r2SCAN+rVV10 gives monoclinic FrAgPS3 in C2/m, No. 12 a m_e*[010] of 0.29 m_e, an effective mass of electrons at an angle of 5° to the crystallographic c axis of 0.45 m_e and an effective mass of conduction electrons along a direction inclined 5° to the reciprocal lattice vector a* of 4.8 m_e.
r2SCAN+rVV10 predicts that La5PdSe4 in I4/mmm has a ΔE_f of -1.95 eV atom⁻¹.
r2SCAN meta-GGA predicts that orthorhombic Nb6ZnSn in Cmmm, No. 65 has a zz component of the Zn electric-field-gradient tensor in its principal axis system of 2.79 ×10²¹ V/m², an asymmetry parameter η of the Zn EFG tensor of 0.70, a magnitude of C_Q(Zn) of 8.23 MHz, a maximum zinc nuclear quadrupole resonance (NQR) frequency of 2.29 MHz, a zz component of the Sn electric-field-gradient tensor in its principal axis system of -4.04 ×10²¹ V/m² and an asymmetry parameter η of the Sn EFG tensor of 0.42.
r2SCAN meta-GGA gives orthorhombic TiCu5Au6 in Immm, No. 71 a DOS at the Fermi level of 0.40 per eV per atom.